Calculations on orthorhombic CrMnSb2O8 (Cmmm) (shear strain of +2.25% between the [010] and [100] directions) with r2SCAN yield a largest on-site spin moment of 3.708 μB, a strain energy per atom of 0.661 meV/atom and a shearing stress of 0.844 GPa.
Calculations on monoclinic Pd-Cu-In compound Pd2Cu3In2 (C2/m) with HSE06 yield a K0 of 117 GPa.
Calculations on tetragonal calcium gallium antimonide CaGa2Sb (P4/mmm) with HSE06 yield a formation energy of -0.38 eV per atom.
Calculations on tetragonal LuVNO (P4/mmm) (+4.5% equibiaxial strain in (001)) with HSE06 yield a largest on-site spin moment of 2.525 μB, a strain energy per atom of 57.26 meV/atom and an average in-plane normal stress (+ tensile, − compressive) of 15.10 GPa.
Calculations on Sc2GaF9 (P-3m1) (-3.6% uniaxial strain along [0001]) with r2SCAN yield a mean atomic volume of 15.3 A^3/atom.
Calculations on trigonal Au-Pd-In compound Au3PdIn2 (P3m1) with PBEsol yield a density ρ of 13.77 g/cm3, an average nearest-neighbor distance of 2.765 Å, a lattice parameter a of 3.220 Å, a cell length c of 12.46 Å and an average nearest-neighbor distance at the 6-coordinate Pd site of 2.729 Å.
With LDA, we obtain for tetragonal cobalt nitride Co2N (P4_2/mnm) a density of electronic states g(E) within roughly 0.2 eV on either side of the Fermi level of 0.849 states/eV per atom.
Calculations on Mg2Sc2S3Te2 (P-3m1) with vdW-DF3-opt1 yield a theoretical energy band gap of 1.63 eV.
With r2SCAN, we obtain for rhombohedral In-Cd compound In4Cd3 (R-3m) (at a pressure of 4.5 GPa) (remark: doubtful: the k-mesh, or the interpolation on it, may be too coarse) a lattice parameter a of 5.043 Å, a cell length c of 21.97 Å, a d_min(Cd–first shell) of 3.081 Å and a longest Cd–neighbour distance in the first coordination sphere of 3.605 Å.
With PET-MAD-S 1.6 (machine-learned potential), we obtain for orthorhombic ordered Sn0.5Ge0.5 (Pmma) a mean atomic volume of 29.1 A^3/atom.
Calculations on hexagonal Mo4GaGeC2 (P-6m2) (-4.5% axial strain in the [0001] direction) with r2SCAN yield a mean atomic volume of 13.2 A^3/atom.
Calculations on monoclinic Hf3SSe3Te2 (Cm) (-0.8% equibiaxial strain in (100)) with r2SCAN+D3(BJ) yield a mean atomic volume of 26.5 A^3/atom.
Calculations on hexagonal V-Pt compound VPt3 (P6_3/mmc) with PBEsol+SOC yield a density of electronic states g(E) within roughly 0.2 eV on either side of the Fermi level of 1.149 states/eV per atom, a largest on-site spin moment of 0.216 μB and a largest single-atom μ_orb (magnitude) of 0.010 μB. Experiment gives VPt3 (phase not stated) an ordered moment of 1 μB (for V, 1.7 K, atomically ordered).
With PBEsol, we obtain for Cu2AlIn5P4S4 (I-42m) a formation energy of -0.39 eV per atom.
Calculations on cubic Ti-Tc-Pd-Al compound TiTcPdAl (F-43m) with PBEsol yield a mean atomic volume of 14.2 A^3/atom.
Calculations on BGa2Sb3As6 (P3m1) with rev-vdW-DF2 yield a formation energy of 0.14 eV per atom.
With PBEsol, we obtain for Nb11Mo (Cmmm) a theoretical energy band gap of 0.00 eV.
With SevenNet-0 (machine-learned potential), we obtain for TlPbBr3 (Pnma) a lowest ω_opt(Γ) (< 0 if imaginary) of 12.30 cm^-1.
With HSE06, we obtain for monoclinic ordered Cu2ZnSi0.5Ge0.5Se3Te (Pm) (shear strain of +1.8% between the [010] and [100] directions) a theoretical energy band gap of 0.89 eV.
With HSE03, we obtain for monoclinic ordered LuTa0.5Nb0.5O4 (P2) a theoretical energy band gap of 4.86 eV.
Calculations on rhombohedral cadmium zinc lead oxide CdZn3PbO6 (R3m) with SevenNet-l3i5 (machine-learned potential) yield a lowest ω_opt(Γ) (< 0 if imaginary) of 42.22 cm^-1.
Calculations on trigonal lithium calcium lutetium fluoride LiCaLuF6 (P3) (-0.8% axial strain in the [1-100] direction) with r2SCAN yield a cell length c of 3.563 Å, a density ρ of 5.576 g/cm3, an average nearest-neighbor distance of 2.159 Å, a d_min(Li–first shell) of 2.083 Å and a longest Li–neighbour distance in the first coordination sphere of 2.199 Å.
Calculations on triclinic ordered MgSn0.75Ge0.25P2 (P1) with r2SCAN (remark: doubtful) yield an electron effective mass of 0.87 mₑ.
With SevenNet-0 (machine-learned potential), we obtain for cubic potassium silver fluoride KAgF3 (Pm-3m) a formation energy of -1.83 eV per atom.
With PBEsol, we obtain for WTiO4 (I41md) (+1.6% biaxial strain in the (001) plane) a mean atomic volume of 11.0 A^3/atom.
Calculations on orthorhombic barium nickel oxide Ba3Ni2O5 (Cmmm) (at the lattice parameters of Sr3Ni2O5) with r2SCAN yield an average nearest-neighbor distance of 2.083 Å and an average first-shell bond length around the Ba site of 2.577 Å.
Calculations on rhombohedral Zr2Ti2CN3 (R3m) with PBEsol yield a density of electronic states g(E) within roughly 0.2 eV on either side of the Fermi level of 0.341 states/eV per atom.
With HSE06, we obtain for cubic yttrium molybdenum oxide Y2Mo2O7 (Fd-3m) (+2% biaxial strain parallel to (001), zero out-of-plane strain) a largest on-site spin moment of 1.812 μB.
With r2SCAN, we obtain for Pb7Se6Te (R3m) a theoretical energy band gap of 0.86 eV.
Calculations on orthorhombic Al2Ga2N2PAs (Amm2) (Amm2 site ordering, fraction of unlike pairs = 50%) with LDA (remark: doubtful: it includes the strain energy of another functional's geometry) yield a formation energy of -0.62 eV per atom.
Calculations on rhombohedral LiBrF6 (R-3m) with PET-MAD-S 1.6 (machine-learned potential) yield a formation energy of -1.45 eV per atom.
Calculations on W2MoSiC4 (P3m1) (P3m1 order with 30% unlike pairs) with LDA (remark: doubtful: it includes the strain energy of another functional's geometry) yield a formation energy of 0.39 eV per atom.